Simulation summary

wurtzite ZnO (space group P63mc), gap: name QSGW with the vertex gap 4.046 direct_gap 4.046, wavelength: 222
functional: Independent particles on r2SCAN's bands
absorption onset (α = 1 μm⁻¹): 4.05 eV
n(0) (IPA): 1.83
experimental value: refractive index = 2.013 (zincite, at 589 nm)

orthorhombic MgZn2O3 (space group Imm2), gap: name QSGW with the vertex gap 4.802 direct_gap 4.802, wavelength: 222
functional: Independent particles on r2SCAN's bands
absorption onset (α = 1 μm⁻¹): 4.83 eV
n(0) (IPA): 1.74